Computed values

hybrid DFT (HSE06) run on Cd1 Ge2 Mg1 P4 (space group I-4, tetragonal) finished: calculated smallest direct gap = 2.207 eV
AM05 run on C1 N1 Si1 W1 (space group P3m1, trigonal) finished: density of states within about 0.2 eV of the Fermi level = 0.645 states/eV per atom, mean Fermi velocity = 2.729 10⁵ m/s